First-principles data

crystal; space group; case; functional; remark; result
Si0.5Ge0.5(100), with OH on each dimer's Si and H on its Ge, on alternate sides of the row; -; "O atom (bonded to Mo; one of 2 alike) of intact adsorbed MoO2Cl2, coverage 0.82 per nm²"; r2SCAN ΔSCF on r2SCAN+rVV10 geometries; "not checked against measurements; one random arrangement of the alloy; at best metastable, as a reacted form is lower; less sure, as electrons probably drifted into a level that the hole pulls down"; "core-level O 1s binding-energy shift (relative to O bonded to Mo in gaseous MoO2Cl2) -3.26 eV; final-state (screening) part of the O 1s shift (relative to O bonded to Mo in gaseous MoO2Cl2) -2.71 eV"
bare NiAl(110); -; "O atom (in C2H3O; bonded to C, and to Al of the surface; accepting an H bond from O) of reacted acetic acid (split into C2H3O (on Al and Ni) and OH (on Al and Ni)), coverage 1.08 per nm²"; r2SCAN ΔSCF on r2SCAN+rVV10 geometries; "not checked against measurements; other products may be lower"; "core-level O 1s binding-energy shift (relative to O bonded to C in gaseous AcOH, after adding the adsorbate-free surface's work function) -1.94 eV; initial-state part of the O 1s shift (relative to O bonded to C in gaseous AcOH, after adding the adsorbate-free surface's work function) 1.83 eV; final-state (screening) part of the O 1s shift (relative to O bonded to C in gaseous AcOH, after adding the adsorbate-free surface's work function) -3.77 eV"
Ge(100)-p(2×2) (clean, buckled dimers); -; O atom (bonded to C, and to Ge of the surface) of intact adsorbed HCOOH, coverage 0.78 per nm²; HSE06 ΔSCF on r2SCAN+rVV10 geometries; "not checked against measurements; less sure, as electrons probably drifted into a level that the hole pulls down"; core-level O 1s binding-energy shift (relative to O bonded to C in gaseous HCOOH) -0.93 eV
a-HfO2/a-SiO2 stack; -; "O atom (bonded to 3 Hf at 2.05 to 2.29 Å; 2.8 Å from the defect's centre; 1.7 Å into the amorphous HfO2 from the interface) at Ti on Hf's site (charge -3; spin moment 1 μB; at the interface) in a stack"; r2SCAN ΔSCF on HSE06 geometries; "atoms' shifts narrowly missed their lab check; one small model of the interface; the mean of any spin-split line; includes a wider rearrangement of the stack; atoms move off their sites"; core-level O 1s binding-energy shift (relative to the mean line inside the amorphous HfO2 without the defect) -1.02 eV
a-In–Ga–Zn–O with cation ratio In:Ga:Zn = 1:1:4; -; O atom (of those within 4 Å) whose 1s level changes most at an O vacancy holding one H (charge +1); r2SCAN ΔSCF; "not checked against measurements; a learned potential made the glass; without the cell's charged background, about 0.2 eV higher per unit of positive charge; some sites include a lasting rearrangement of the glass"; "core-level O 1s binding-energy shift (relative to its element's mean in the defect-free film, mean over 12 sites) 0.23 eV; core-level O 1s binding-energy shift (relative to its element's mean in the defect-free film, lowest of 12 sites) -0.80 eV; core-level O 1s binding-energy shift (relative to its element's mean in the defect-free film, highest of 12 sites) 0.76 eV; core-level O 1s binding-energy shift (relative to its element's mean in the defect-free film, mean over the 3 sites where it's bonded to 1 Ga and 3 Zn) 0.22 eV; core-level O 1s binding-energy shift (relative to its element's mean in the defect-free film, mean over the 3 sites where it's bonded to 2 In and 2 Zn) 0.45 eV; core-level O 1s binding-energy shift (relative to its element's mean in the defect-free film, mean over the 3 sites where it's bonded to 4 Zn) 0.22 eV"
amorphous Al2O3 layer between (001)-oriented TiN electrodes with an additional 5.2 oxygen atoms per square nanometre; -; "O atom (bonded to 1 Ti at 1.79 Å and 2 Al at 1.93 to 1.97 Å; 3.0 Å from the defect's centre; 1.9 Å into the amorphous Al2O3 from the electrode's outer plane) at O on N's site (in the electrode's outer plane) in a stack"; r2SCAN ΔSCF; "atoms' shifts narrowly missed their lab check; one small model of the interface; the stack has a lower, rebuilt form"; core-level O 1s binding-energy shift (relative to the same atom without the defect) 0.08 eV
wurtzite ZnO; P63mc; Na on Zn's site, charge -1, atom: O with 3 Zn at 1.91 to 1.92 Å and 1 Na at 2.18 Å, 2.2 Å from the defect; r2SCAN ΔSCF; such values missed their lab check; "core-level O 1s binding-energy shift (relative to the perfect crystal) -1.08 eV; initial-state part of the O 1s shift (relative to the perfect crystal) -1.23 eV; final-state (screening) part of the O 1s shift (relative to the perfect crystal) 0.15 eV"
TiN(111), with a full layer of O in the places of the next N, and H on one O in three; -; O atom (bonded to N, and to Ti of the surface) of intact adsorbed NO, coverage 1.08 per nm²; r2SCAN ΔSCF on r2SCAN+rVV10 geometries; "not checked against measurements; an idealized termination; a bond of the surface opens"; "core-level O 1s binding-energy shift (relative to O bonded to 2 H in gaseous H2O, after adding the adsorbate-free surface's work function) -5.51 eV; initial-state part of the O 1s shift (relative to O bonded to 2 H in gaseous H2O, after adding the adsorbate-free surface's work function) -0.04 eV; final-state (screening) part of the O 1s shift (relative to O bonded to 2 H in gaseous H2O, after adding the adsorbate-free surface's work function) -5.47 eV"
a-InGaO (In:Ga = 3:1); -; "O atom (neighbours Ga at 1.86 Å (which has 3 O), In at 2.09 Å (5 O), In at 2.43 Å (6 O); 2.89 Å from the defect) at interstitial H (charge -1; as H on metal; nearest metals Ga at 1.5 Å, Ga at 3.0 Å, In at 3.0 Å, Ga at 3.1 Å and Ga at 3.2 Å)"; HSE06 ΔSCF on r2SCAN geometries; "not checked against measurements; a learned potential made the glass; usually not the lowest form at this charge; without the cell's charged background, about 0.2 eV higher per unit of positive charge"; core-level O 1s binding-energy shift (relative to its element's mean in the defect-free film) -0.61 eV
a-Al2O3/a-In3GaZn2O8 stack; -; "O atom (bonded to 1 H at 1.01 Å, 1 Zn at 2.02 Å and 2 In at 2.12 to 2.41 Å; bonded to the added H; 6.6 Å into the amorphous In3GaZn2O8 from the interface) at Sn on In's site with added H (charge +2; 7.1 Å into the amorphous In3GaZn2O8 from the interface) in a stack"; PBEsol ΔSCF on HSE06 geometries; "atoms' shifts narrowly missed their lab check; one small model of the interface"; "core-level O 1s binding-energy shift (relative to the same atom without the defect) 2.11 eV; initial-state part of the O 1s shift (relative to the same atom without the defect) 1.57 eV; final-state (screening) part of the O 1s shift (relative to the same atom without the defect) 0.54 eV"
clean NiSi(010) (Pnma setting, b the shortest axis); -; O atom (bonded to H and C, and to Si of the surface) of intact adsorbed EtOH, coverage 0.89 per nm²; RPBE ΔSCF on r2SCAN+rVV10 geometries; "not checked against measurements; the thin slab distorts; the surface is metastable, as it has a lower form"; core-level O 1s binding-energy shift (relative to O bonded to H and C in gaseous EtOH, after adding the adsorbate-free surface's work function) -0.37 eV
amorphous In-Zn oxide (In:Zn = 1:3); -; "O atom (neighbours Zn at 2.02 Å (which has 3 O), Zn at 2.10 Å (4 O), Zn at 2.11 Å (5 O), In at 2.17 Å (5 O); 2.53 Å from the defect) at an O vacancy holding two H (charge 0; as two H on metals; the missing O was bonded to 1 In and 3 Zn; nearest metals Zn at 2.1 Å, Zn at 2.1 Å, Zn at 2.3 Å, In at 2.3 Å and Zn at 3.2 Å)"; LAK ΔSCF on r2SCAN geometries; "not checked against measurements; a learned potential made the glass"; core-level O 1s binding-energy shift (relative to its element's mean in the defect-free film) -0.43 eV